Relaxed structures from a DFT study of CH3O adsorbed on Mo(110) precovered with 2.9 (CH3)3CN per nm²

They can include metastable forms and reference structures, such as a clean host or a free molecule. Learned potentials proposed many of the starting structures, and made any amorphous part.

A slab (C21H48Mo100N5O), relaxed in rev-vdW-DF2 with the first 50 atoms held:
175
Lattice="13.6343 0 0 -4.5448 12.8545 0 0 0 25" pbc="T T F"
Mo 0 0 6
Mo 2.727 0 6
Mo 5.454 0 6
Mo 8.181 0 6
Mo 10.907 0 6
Mo -0.909 2.571 6
Mo 1.818 2.571 6
Mo 4.545 2.571 6
Mo 7.272 2.571 6
Mo 9.998 2.571 6
Mo -1.818 5.142 6
Mo 0.909 5.142 6
Mo 3.636 5.142 6
Mo 6.363 5.142 6
Mo 9.089 5.142 6
Mo -2.727 7.713 6
Mo 0 7.713 6
Mo 2.727 7.713 6
Mo 5.454 7.713 6
Mo 8.181 7.713 6
Mo -3.636 10.284 6
Mo -0.909 10.284 6
Mo 1.818 10.284 6
Mo 4.545 10.284 6
Mo 7.272 10.284 6
Mo 0.909 1.286 8.226
Mo 3.636 1.286 8.226
Mo 6.363 1.286 8.226
Mo 9.089 1.286 8.226
Mo 11.816 1.286 8.226
Mo 0 3.856 8.226
Mo 2.727 3.856 8.226
Mo 5.454 3.856 8.226
Mo 8.181 3.856 8.226
Mo 10.907 3.856 8.226
Mo -0.909 6.427 8.226
Mo 1.818 6.427 8.226
Mo 4.545 6.427 8.226
Mo 7.272 6.427 8.226
Mo 9.999 6.427 8.226
Mo -1.818 8.998 8.226
Mo 0.909 8.998 8.226
Mo 3.636 8.998 8.226
Mo 6.363 8.998 8.226
Mo 9.089 8.998 8.226
Mo -2.727 11.569 8.226
Mo 0 11.569 8.226
Mo 2.727 11.569 8.226
Mo 5.454 11.569 8.226
Mo 8.181 11.569 8.226
Mo 4.531 2.562 10.44
Mo 7.262 2.595 10.439
Mo 0.891 5.145 10.398
Mo 9.078 5.129 10.437
Mo -0.903 10.287 10.392
Mo 4.556 10.301 10.439
Mo 6.354 12.838 10.437
Mo 0.003 0.007 10.459
Mo 5.459 0.006 10.466
Mo 8.166 0.014 10.452
Mo 1.816 2.576 10.463
Mo 10.004 2.558 10.453
Mo 12.728 2.558 10.47
Mo 3.632 5.139 10.479
Mo 6.357 5.144 10.473
Mo 11.81 5.142 10.482
Mo -0.002 7.713 10.473
Mo 2.748 7.713 10.471
Mo 5.456 7.711 10.478
Mo 8.183 7.726 10.451
Mo 10.893 7.719 10.468
Mo -3.63 10.293 10.467
Mo 1.818 10.285 10.479
Mo 7.277 10.283 10.467
Mo -1.812 12.843 10.46
Mo 0.935 1.273 12.648
Mo 3.583 1.348 12.594
Mo 6.348 1.29 12.614
Mo 9.122 1.285 12.573
Mo 11.823 1.312 12.632
Mo 8.216 3.837 12.621
Mo -0.002 3.877 12.648
Mo 2.743 3.87 12.579
Mo 10.824 3.933 12.613
Mo -0.835 6.364 12.625
Mo 1.781 6.387 12.633
Mo 7.244 6.446 12.638
Mo 10.02 6.427 12.649
Mo -1.787 9.045 12.626
Mo 0.811 9.038 12.606
Mo 3.606 9.014 12.635
Mo 6.418 8.988 12.63
Mo 8.192 11.533 12.621
Mo -2.738 11.579 12.584
Mo 5.389 11.616 12.592
Mo 5.457 3.863 12.663
Mo 4.492 6.464 12.687
Mo 9.12 8.972 12.655
Mo 2.763 11.535 12.664
Mo -0.001 11.568 12.652
N -0.425 2.241 13.933
N 6.866 4.784 13.928
N 3.062 7.43 13.942
N 10.553 8.009 13.936
N 1.367 12.527 13.934
O 6.661 10.753 14.062
H 1.221 9.043 14.924
H 4.503 1.624 15.096
H 0.634 7.37 15.238
H -1.091 9.322 15.225
H 7.345 1.449 15.331
H -1.181 6.676 15.285
C -0.474 2.297 15.425
H 11.338 3.489 15.44
C 6.836 4.865 15.417
H 5.448 6.497 15.387
H 7.123 7.034 15.368
C 2.779 7.6 15.401
C 10.773 8.06 15.416
C 1.262 12.736 15.41
H 3.65 0.106 15.495
H 11.048 1.735 15.548
H 4.805 4.075 15.527
H 0.079 4.403 15.527
H 8.992 5.138 15.539
H 3.657 9.58 15.485
H -2.593 10.223 15.544
C 6.546 10.968 15.477
H 13.088 0.123 15.613
H 1.462 3.275 15.612
H 2.168 5.535 15.638
C 1.356 8.134 15.552
C 4.547 0.709 15.716
H 1.091 0.805 15.696
H 8.47 3.454 15.723
H 10.911 5.897 15.681
H 8.821 8.96 15.716
H 6.414 12.044 15.67
H 6.083 2.868 15.775
C 6.442 6.288 15.804
C -2.04 9.301 15.786
H 0.228 10.864 15.781
H 3.4 12.704 15.778
C 7.1 0.545 15.912
C 11.717 2.547 15.879
C 0.419 3.435 15.932
C -2.117 6.796 15.861
H 4.799 8.284 15.9
H 5.678 10.417 15.863
C 0.042 0.969 15.996
C 5.793 3.9 15.983
C 8.215 4.496 15.976
H 8.878 7.21 16.048
C 3.758 8.613 16.008
H 7.463 10.613 15.974
H 2.004 10.777 15.964
C 2.828 6.257 16.141
C 9.432 8.147 16.143
C 1.119 11.4 16.136
H 3.834 5.832 16.176
H 1.134 8.435 16.589
H 4.509 1.016 16.774
H 6.407 6.422 16.899
H -1.854 6.843 16.93
H -1.805 9.3 16.864
H 7.02 0.812 16.978
H 11.659 2.632 16.977
H 0.392 3.488 17.033
H -0.011 0.977 17.097
H 5.704 4.021 17.076
H 8.232 4.604 17.074
H 3.546 8.768 17.079
H 2.477 6.387 17.178
H 9.587 8.352 17.214
H 1.015 11.567 17.221

A slab (C21H48Mo100N5O), relaxed in rev-vdW-DF2 with the first 50 atoms held:
175
Lattice="13.6343 0 0 -4.5448 12.8545 0 0 0 25" pbc="T T F"
Mo 0 0 6
Mo 2.727 0 6
Mo 5.454 0 6
Mo 8.181 0 6
Mo 10.907 0 6
Mo -0.909 2.571 6
Mo 1.818 2.571 6
Mo 4.545 2.571 6
Mo 7.272 2.571 6
Mo 9.998 2.571 6
Mo -1.818 5.142 6
Mo 0.909 5.142 6
Mo 3.636 5.142 6
Mo 6.363 5.142 6
Mo 9.089 5.142 6
Mo -2.727 7.713 6
Mo 0 7.713 6
Mo 2.727 7.713 6
Mo 5.454 7.713 6
Mo 8.181 7.713 6
Mo -3.636 10.284 6
Mo -0.909 10.284 6
Mo 1.818 10.284 6
Mo 4.545 10.284 6
Mo 7.272 10.284 6
Mo 0.909 1.286 8.226
Mo 3.636 1.286 8.226
Mo 6.363 1.286 8.226
Mo 9.089 1.286 8.226
Mo 11.816 1.286 8.226
Mo 0 3.856 8.226
Mo 2.727 3.856 8.226
Mo 5.454 3.856 8.226
Mo 8.181 3.856 8.226
Mo 10.907 3.856 8.226
Mo -0.909 6.427 8.226
Mo 1.818 6.427 8.226
Mo 4.545 6.427 8.226
Mo 7.272 6.427 8.226
Mo 9.999 6.427 8.226
Mo -1.818 8.998 8.226
Mo 0.909 8.998 8.226
Mo 3.636 8.998 8.226
Mo 6.363 8.998 8.226
Mo 9.089 8.998 8.226
Mo -2.727 11.569 8.226
Mo 0 11.569 8.226
Mo 2.727 11.569 8.226
Mo 5.454 11.569 8.226
Mo 8.181 11.569 8.226
Mo 2.75 0.017 10.431
Mo 4.553 2.556 10.429
Mo 7.273 2.599 10.427
Mo 0.909 5.159 10.446
Mo 8.171 7.703 10.389
Mo 6.374 12.822 10.431
Mo 8.176 0.007 10.451
Mo 1.814 2.589 10.464
Mo 10 2.563 10.46
Mo 12.718 2.574 10.479
Mo 3.648 5.134 10.457
Mo 6.354 5.14 10.454
Mo 11.807 5.137 10.455
Mo 9.088 5.153 10.457
Mo -0.015 7.724 10.49
Mo 2.715 7.733 10.477
Mo 5.449 7.711 10.481
Mo 10.894 7.706 10.484
Mo -3.625 10.283 10.451
Mo -0.926 10.276 10.466
Mo 1.806 10.298 10.458
Mo 4.545 10.272 10.462
Mo 7.299 10.267 10.459
Mo -4.534 12.845 10.479
Mo 0.918 12.85 10.462
Mo 5.48 11.626 12.521
Mo 0.98 1.243 12.614
Mo 3.594 1.34 12.573
Mo 6.357 1.295 12.618
Mo 9.091 1.275 12.552
Mo 11.849 1.27 12.628
Mo 2.69 3.85 12.583
Mo 5.469 3.83 12.627
Mo 8.231 3.798 12.583
Mo 10.873 3.886 12.644
Mo 1.858 6.357 12.595
Mo 4.526 6.402 12.628
Mo 7.294 6.419 12.626
Mo 10.006 6.427 12.606
Mo 8.999 8.917 12.621
Mo 6.356 8.954 12.637
Mo 2.766 11.534 12.645
Mo 8.237 11.557 12.637
Mo -2.665 11.66 12.647
Mo -0.033 3.826 12.67
Mo -0.923 6.477 12.653
Mo 0.877 8.979 12.67
Mo -1.931 9.102 12.665
Mo 3.609 9.071 12.674
Mo 0.03 11.566 12.677
N 5.954 5.423 13.919
N 0.572 7.284 13.934
N 9.952 10.298 13.875
N 1.422 12.562 13.949
N 12.171 2.877 13.957
O 5.003 8.888 14.3
H 4.96 10.794 15.166
H 7.644 10.757 15.235
H 8.66 12.238 15.232
H 11.399 0.594 15.283
H 7.494 1.48 15.316
H 4.828 1.813 15.25
H 7.889 4.091 15.262
H 10.064 1.772 15.373
C 12.042 2.694 15.437
H 0.2 5.103 15.409
C 6.112 5.343 15.404
C 0.688 7.21 15.42
C 9.789 10.39 15.371
C 1.396 12.789 15.428
H 3.812 0.374 15.488
H 6.359 3.187 15.459
H 1.937 5.426 15.475
H 7.909 6.55 15.504
H 2.803 7.673 15.467
H 8.691 8.536 15.533
H 1.745 9.093 15.49
C 4.995 9.721 15.457
H 0.172 1.43 15.571
H 6.393 7.49 15.602
H -2.548 12.115 15.585
C 11.074 1.538 15.749
H 10.415 4.112 15.681
H 4.157 4.421 15.678
H -1.457 7.076 15.734
H 10.444 8.338 15.73
H -0.818 8.737 15.701
C 8.544 11.229 15.666
H 3.555 12.71 15.683
C 4.761 0.85 15.784
H 0.519 3.147 15.835
C 6.902 4.088 15.77
H -1.62 4.858 15.825
C 0.957 5.766 15.844
H 4.16 6.198 15.822
H -1.705 10.558 15.75
H 0.381 10.893 15.762
C 7.273 0.557 15.875
C 6.886 6.561 15.915
C 1.863 8.073 15.874
C -0.216 2.356 16.029
C -0.613 7.712 16.046
C 9.595 8.994 15.961
H 2.144 10.859 16.034
C -2.635 11.091 15.987
C 11.437 3.959 16.065
C 4.728 5.285 16.056
H 4.112 9.499 16.076
H 5.905 9.54 16.055
C 1.235 11.46 16.161
H 11.011 1.38 16.839
H 8.385 11.348 16.751
H 4.727 1.052 16.867
H 7.083 4.036 16.856
H 0.935 5.667 16.942
H 7.249 0.793 16.952
H 6.957 6.541 17.015
H 1.93 8.105 16.974
H -0.286 2.198 17.118
H -0.557 7.714 17.146
H 9.474 9.05 17.055
H -2.739 11.154 17.083
H 11.386 3.854 17.161
H 4.817 5.202 17.151
H 1.079 11.626 17.239

A slab (C21H48Mo100N5O), relaxed in rev-vdW-DF2 with the first 50 atoms held:
175
Lattice="13.6343 0 0 -4.5448 12.8545 0 0 0 25" pbc="T T F"
Mo 0 0 6
Mo 2.727 0 6
Mo 5.454 0 6
Mo 8.181 0 6
Mo 10.907 0 6
Mo -0.909 2.571 6
Mo 1.818 2.571 6
Mo 4.545 2.571 6
Mo 7.272 2.571 6
Mo 9.998 2.571 6
Mo -1.818 5.142 6
Mo 0.909 5.142 6
Mo 3.636 5.142 6
Mo 6.363 5.142 6
Mo 9.089 5.142 6
Mo -2.727 7.713 6
Mo 0 7.713 6
Mo 2.727 7.713 6
Mo 5.454 7.713 6
Mo 8.181 7.713 6
Mo -3.636 10.284 6
Mo -0.909 10.284 6
Mo 1.818 10.284 6
Mo 4.545 10.284 6
Mo 7.272 10.284 6
Mo 0.909 1.286 8.226
Mo 3.636 1.286 8.226
Mo 6.363 1.286 8.226
Mo 9.089 1.286 8.226
Mo 11.816 1.286 8.226
Mo 0 3.856 8.226
Mo 2.727 3.856 8.226
Mo 5.454 3.856 8.226
Mo 8.181 3.856 8.226
Mo 10.907 3.856 8.226
Mo -0.909 6.427 8.226
Mo 1.818 6.427 8.226
Mo 4.545 6.427 8.226
Mo 7.272 6.427 8.226
Mo 9.999 6.427 8.226
Mo -1.818 8.998 8.226
Mo 0.909 8.998 8.226
Mo 3.636 8.998 8.226
Mo 6.363 8.998 8.226
Mo 9.089 8.998 8.226
Mo -2.727 11.569 8.226
Mo 0 11.569 8.226
Mo 2.727 11.569 8.226
Mo 5.454 11.569 8.226
Mo 8.181 11.569 8.226
Mo 0.005 0.01 10.44
Mo 5.457 0.002 10.397
Mo 1.804 2.556 10.43
Mo 9.103 5.146 10.44
Mo -2.719 7.701 10.438
Mo 0.004 7.722 10.441
Mo 5.467 7.702 10.395
Mo -1.803 12.845 10.448
Mo 8.172 0.003 10.46
Mo 4.54 2.561 10.473
Mo 7.278 2.576 10.477
Mo 9.99 2.55 10.452
Mo 12.71 2.573 10.478
Mo -1.811 5.143 10.485
Mo 3.63 5.132 10.471
Mo 6.376 5.146 10.475
Mo 0.916 5.152 10.469
Mo 2.737 7.711 10.462
Mo 8.173 7.716 10.451
Mo -3.634 10.282 10.48
Mo -0.914 10.281 10.47
Mo 1.818 10.294 10.458
Mo 4.556 10.275 10.461
Mo 7.272 10.299 10.467
Mo 6.362 12.848 10.462
Mo 0.971 1.235 12.586
Mo 6.371 1.236 12.648
Mo 3.643 1.314 12.577
Mo 9.161 1.277 12.643
Mo 11.813 1.363 12.631
Mo 0.072 3.792 12.639
Mo 5.456 3.849 12.604
Mo 1.786 6.436 12.646
Mo 7.259 6.405 12.59
Mo 4.564 6.452 12.635
Mo 9.961 6.477 12.616
Mo 0.961 8.938 12.579
Mo 9.157 8.949 12.581
Mo 3.644 8.991 12.57
Mo 6.337 8.954 12.621
Mo 8.175 11.516 12.65
Mo 0.025 11.596 12.623
Mo 2.717 11.557 12.576
Mo 5.424 11.58 12.644
Mo 8.174 3.832 12.669
Mo 2.74 3.867 12.66
Mo 10.865 3.93 12.666
Mo -0.91 6.419 12.658
Mo -1.779 9.046 12.671
Mo -2.782 11.599 12.652
N 7.733 2.185 13.95
N 3.194 5.507 13.939
N 6.745 10.55 13.925
N -1.359 10.714 13.945
N 11.308 5.556 13.955
O -0.279 2.041 14.106
H 8.634 9.27 15.31
C 7.683 2.086 15.445
C 3.234 5.501 15.431
C 11.303 5.651 15.446
H 7.184 8.237 15.426
H 0.183 9.097 15.444
C 6.766 10.383 15.409
C -1.207 10.785 15.431
H -0.378 12.803 15.383
H 8.713 0.173 15.518
H 6.269 0.439 15.469
H 0.394 0.683 15.526
C -0.038 1.693 15.482
H 5.003 4.265 15.486
H 9.115 5.797 15.5
H 9.958 7.351 15.538
H -1.197 7.505 15.458
H 4.928 9.226 15.488
H 0.975 10.689 15.469
H 9.804 1.581 15.571
H 5.497 2.044 15.556
H 2.686 3.405 15.609
H 10.775 3.533 15.584
H 1.297 4.527 15.579
H -0.202 6.046 15.637
H 5.353 6.014 15.562
H 1.748 7.094 15.606
H 3.43 7.662 15.611
H -2.138 12.748 15.607
H 7.083 4.17 15.671
H 4.674 10.976 15.656
H 8.382 11.79 15.691
H 6.761 12.531 15.738
H -1.139 3.903 15.823
H 8.824 3.878 15.824
H -2.501 9.058 15.754
C 7.638 9.177 15.78
H -3.327 10.627 15.833
C 8.834 1.19 15.92
C 6.364 1.453 15.893
H 0.666 2.408 15.927
C 4.661 5.226 15.904
C 9.996 6.314 15.903
C -1.157 6.51 15.922
C 0.112 10.119 15.852
C 5.343 10.146 15.93
C -1.192 12.254 15.879
H 12.646 1.705 16.036
C 11.477 4.251 16.035
C 2.322 4.388 15.957
C 2.763 6.861 15.964
C 7.348 11.65 16.039
C 7.836 3.474 16.064
C -2.401 10.097 16.096
H 7.78 9.113 16.871
H 0.189 10.059 16.95
H 8.852 1.134 17.021
H 6.329 1.372 16.993
H 4.709 5.16 17.003
H 9.93 6.329 17.003
H -1.178 6.63 17.018
H 5.348 10.04 17.027
H -1.052 12.322 16.971
H 11.33 4.254 17.128
H 2.298 4.385 17.059
H 2.757 6.862 17.066
H 7.353 11.58 17.139
H 7.738 3.427 17.161
H -2.292 10.098 17.193
